Simulation summary

1. an isolated pair of neutral C and S atoms, lowest electronic state found, relative to the separate atoms: scalar-relativistic PBE0 (remark: not checked against measurements; the basis may hold a barely bound electron too tightly) interatomic potential energy U(r) at r = 0.15 Å 3813.9 eV
2. isolated system of one neutral antimony atom and one neutral lutetium atom, lowest electronic state found, relative to the separated-atom limit: scalar-relativistic ωB97M-V (remark: not checked against measurements) interatomic potential energy U(r) at r = 0.9 Å 434.0 eV, interatomic potential energy U(r) at r = 1 Å 276.5 eV, interatomic potential energy U(r) at r = 1.1 Å 181.3 eV, interatomic potential energy U(r) at r = 1.2 Å 120.6 eV, interatomic potential energy U(r) at r = 1.3 Å 80.43 eV, interatomic potential energy U(r) at r = 1.4 Å 53.36 eV
3. isolated system of one neutral sulfur atom and one neutral titanium atom, lowest electronic state found, relative to the separated-atom limit: scalar-relativistic CCSD(T) (remark: not checked against measurements) interatomic potential energy U(r) at r = 0.15 Å 12027.5 eV, interatomic potential energy U(r) at r = 0.2 Å 6899.4 eV, interatomic potential energy U(r) at r = 0.25 Å 4417.5 eV, interatomic potential energy U(r) at r = 0.3 Å 2969.6 eV, interatomic potential energy U(r) at r = 0.35 Å 2024.1 eV, interatomic potential energy U(r) at r = 0.4 Å 1427.0 eV
4. an isolated pair of neutral Li and Sr atoms, lowest electronic state found, relative to the separate atoms: scalar-relativistic CCSD(T) (remark: not checked against measurements) interatomic potential energy U(r) at r = 2 Å 2.509 eV, interatomic potential energy U(r) at r = 2.2 Å 1.728 eV, interatomic potential energy U(r) at r = 2.4 Å 1.151 eV, interatomic potential energy U(r) at r = 2.6 Å 0.580 eV, interatomic potential energy U(r) at r = 2.8 Å 0.197 eV, interatomic potential energy U(r) at r = 3 Å -0.040 eV
5. isolated system of one neutral manganese atom and one neutral bismuth atom, lowest electronic state found, relative to the separated-atom limit: scalar-relativistic LDA (remark: not checked against measurements) interatomic potential energy U(r) at r = 0.8 Å 479.0 eV, interatomic potential energy U(r) at r = 0.9 Å 299.6 eV
6. isolated system of one neutral neon atom and one neutral yttrium atom, lowest electronic state found, relative to the separated-atom limit: scalar-relativistic CCSD(T) (remark: not checked against measurements; less sure, as one determinant describes the pair poorly) interatomic potential energy U(r) at r = 0.9 Å 103.6 eV, interatomic potential energy U(r) at r = 1 Å 68.16 eV
7. isolated system of one neutral arsenic atom and one neutral iodine atom, lowest electronic state found, relative to the separated-atom limit: scalar-relativistic LDA (remark: not checked against measurements) interatomic potential energy U(r) at r = 2.2 Å -2.678 eV, interatomic potential energy U(r) at r = 2.4 Å -3.267 eV
8. an isolated pair of neutral Zr and In atoms, lowest electronic state found, relative to the separate atoms: scalar-relativistic LDA (remark: not checked against measurements) interatomic potential energy U(r) at r = 1.3 Å 64.58 eV, interatomic potential energy U(r) at r = 1.4 Å 43.47 eV, interatomic potential energy U(r) at r = 1.5 Å 29.08 eV, interatomic potential energy U(r) at r = 1.6 Å 19.22 eV, interatomic potential energy U(r) at r = 1.8 Å 7.529 eV, interatomic potential energy U(r) at r = 2 Å 2.056 eV
9. isolated system of one neutral technetium atom and one neutral antimony atom, lowest electronic state found, relative to the separated-atom limit: scalar-relativistic r2SCAN (remark: not checked against measurements; r2SCAN's free Tc atom has a configuration that isn't the lowest in CCSD(T)) interatomic potential energy U(r) at r = 1.8 Å 6.300 eV, interatomic potential energy U(r) at r = 2 Å 0.648 eV, interatomic potential energy U(r) at r = 2.2 Å -1.677 eV, interatomic potential energy U(r) at r = 2.4 Å -2.363 eV
10. isolated system of one neutral nitrogen atom and one neutral zinc atom, lowest electronic state found, relative to the separated-atom limit: scalar-relativistic PBE0 (remark: not checked against measurements) interatomic potential energy U(r) at r = 1.5 Å 1.756 eV, interatomic potential energy U(r) at r = 1.6 Å 0.895 eV, interatomic potential energy U(r) at r = 1.8 Å -0.143 eV, interatomic potential energy U(r) at r = 2 Å -0.358 eV
11. isolated system of one neutral lithium atom and one neutral fluorine atom, lowest electronic state found, relative to the separated-atom limit: scalar-relativistic r2SCAN (remark: not checked against measurements) interatomic potential energy U(r) at r = 0.6 Å 52.95 eV, interatomic potential energy U(r) at r = 0.7 Å 32.84 eV, interatomic potential energy U(r) at r = 0.8 Å 18.19 eV, interatomic potential energy U(r) at r = 0.9 Å 8.383 eV, interatomic potential energy U(r) at r = 1 Å 2.208 eV, interatomic potential energy U(r) at r = 1.1 Å -1.527 eV
12. isolated system of one neutral fluorine atom and one neutral rhenium atom, lowest electronic state found, relative to the separated-atom limit: scalar-relativistic r2SCAN (remark: not checked against measurements) interatomic potential energy U(r) at r = 0.2 Å 10505.5 eV, interatomic potential energy U(r) at r = 0.25 Å 6455.6 eV, interatomic potential energy U(r) at r = 0.3 Å 4164.6 eV, interatomic potential energy U(r) at r = 0.35 Å 2765.9 eV, interatomic potential energy U(r) at r = 0.4 Å 1906.1 eV, interatomic potential energy U(r) at r = 0.45 Å 1355.5 eV
13. isolated system of one neutral potassium atom and one neutral germanium atom, lowest electronic state found, relative to the separated-atom limit: scalar-relativistic ωB97M-V (remark: not checked against measurements) interatomic potential energy U(r) at r = 0.2 Å 11239.0 eV, interatomic potential energy U(r) at r = 0.25 Å 6865.7 eV, interatomic potential energy U(r) at r = 0.3 Å 4438.0 eV, interatomic potential energy U(r) at r = 0.35 Å 3028.7 eV, interatomic potential energy U(r) at r = 0.4 Å 2167.1 eV, interatomic potential energy U(r) at r = 0.45 Å 1593.3 eV
14. isolated system of one neutral chromium atom and one neutral antimony atom, lowest electronic state found, relative to the separated-atom limit: scalar-relativistic ωB97M-V (remark: not checked against measurements) interatomic potential energy U(r) at r = 2.2 Å -0.840 eV, interatomic potential energy U(r) at r = 2.4 Å -1.463 eV
15. isolated system of one neutral zinc atom and one neutral technetium atom, lowest electronic state found, relative to the separated-atom limit: scalar-relativistic Hartree-Fock (remark: not checked against measurements) interatomic potential energy U(r) at r = 0.3 Å 8207.7 eV, interatomic potential energy U(r) at r = 0.35 Å 5525.7 eV, interatomic potential energy U(r) at r = 0.4 Å 3822.5 eV, interatomic potential energy U(r) at r = 0.45 Å 2735.4 eV, interatomic potential energy U(r) at r = 0.5 Å 2017.8 eV, interatomic potential energy U(r) at r = 0.6 Å 1064.9 eV
16. isolated system of one neutral palladium atom and one neutral osmium atom, lowest electronic state found, relative to the separated-atom limit: scalar-relativistic Hartree-Fock (remark: not checked against measurements; lacks spin-orbit coupling, which matters here) interatomic potential energy U(r) at r = 1.1 Å 153.2 eV, interatomic potential energy U(r) at r = 1.2 Å 95.62 eV, interatomic potential energy U(r) at r = 1.3 Å 60.46 eV, interatomic potential energy U(r) at r = 1.4 Å 39.00 eV, interatomic potential energy U(r) at r = 1.5 Å 25.51 eV, interatomic potential energy U(r) at r = 1.6 Å 16.72 eV
17. isolated system of one neutral niobium atom and one neutral indium atom, lowest electronic state found, relative to the separated-atom limit: scalar-relativistic CCSD(T) (remark: not checked against measurements) interatomic potential energy U(r) at r = 1.5 Å 30.68 eV, interatomic potential energy U(r) at r = 1.6 Å 20.64 eV, interatomic potential energy U(r) at r = 2 Å 3.176 eV, interatomic potential energy U(r) at r = 2.2 Å 0.192 eV, interatomic potential energy U(r) at r = 2.4 Å -1.148 eV
18. isolated system of one neutral rubidium atom and one neutral xenon atom, lowest electronic state found, relative to the separated-atom limit: scalar-relativistic PBE0 (remark: not checked against measurements) interatomic potential energy U(r) at r = 0.7 Å 1005.9 eV, interatomic potential energy U(r) at r = 0.8 Å 615.5 eV, interatomic potential energy U(r) at r = 0.9 Å 395.7 eV, interatomic potential energy U(r) at r = 1 Å 267.2 eV, interatomic potential energy U(r) at r = 1.1 Å 186.7 eV, interatomic potential energy U(r) at r = 1.2 Å 132.6 eV
19. isolated system of one neutral cesium atom and one neutral bismuth atom, lowest electronic state found, relative to the separated-atom limit: scalar-relativistic ωB97M-V (remark: not checked against measurements) interatomic potential energy U(r) at r = 0.9 Å 631.9 eV, interatomic potential energy U(r) at r = 1 Å 406.4 eV, interatomic potential energy U(r) at r = 1.1 Å 267.1 eV
20. an isolated pair of neutral K and V atoms, lowest electronic state found, relative to the separate atoms: scalar-relativistic PBE0 (remark: not checked against measurements) interatomic potential energy U(r) at r = 0.2 Å 8400.9 eV, interatomic potential energy U(r) at r = 0.25 Å 5322.8 eV, interatomic potential energy U(r) at r = 0.3 Å 3494.4 eV, interatomic potential energy U(r) at r = 0.35 Å 2384.0 eV, interatomic potential energy U(r) at r = 0.4 Å 1669.7 eV, interatomic potential energy U(r) at r = 0.45 Å 1202.9 eV
21. isolated system of one neutral rubidium atom and one neutral lead atom, lowest electronic state found, relative to the separated-atom limit: scalar-relativistic Hartree-Fock (remark: not checked against measurements) interatomic potential energy U(r) at r = 0.8 Å 711.4 eV, interatomic potential energy U(r) at r = 0.9 Å 443.2 eV, interatomic potential energy U(r) at r = 1 Å 283.8 eV
22. isolated system of one neutral beryllium atom and one neutral osmium atom, lowest electronic state found, relative to the separated-atom limit: scalar-relativistic PBE0 (remark: not checked against measurements) interatomic potential energy U(r) at r = 0.45 Å 661.7 eV, interatomic potential energy U(r) at r = 0.5 Å 482.1 eV, interatomic potential energy U(r) at r = 0.6 Å 270.2 eV
23. an isolated pair of neutral N and Hg atoms, lowest electronic state found, relative to the separate atoms: scalar-relativistic MP2 (remark: not checked against measurements) interatomic potential energy U(r) at r = 1.1 Å 38.53 eV, interatomic potential energy U(r) at r = 1.2 Å 23.78 eV, interatomic potential energy U(r) at r = 1.3 Å 14.58 eV, interatomic potential energy U(r) at r = 1.4 Å 8.923 eV, interatomic potential energy U(r) at r = 1.5 Å 5.902 eV, interatomic potential energy U(r) at r = 1.6 Å 3.584 eV
24. isolated system of one neutral vanadium atom and one neutral antimony atom, lowest electronic state found, relative to the separated-atom limit: scalar-relativistic ωB97M-V (remark: not checked against measurements) interatomic potential energy U(r) at r = 2 Å 0.622 eV, interatomic potential energy U(r) at r = 2.2 Å -1.102 eV, interatomic potential energy U(r) at r = 2.4 Å -1.703 eV